Calculated properties

Formula; Space group; Method; Remark; Longitudinal speed of sound in a polycrystal [km/s]; Transverse speed of sound in a polycrystal [km/s]; Elastic Debye temperature [K]
CdCoCu₄O₆; Pmm2; DFT (PBEsol); not the ground state; 4.339; 2.069; 313.1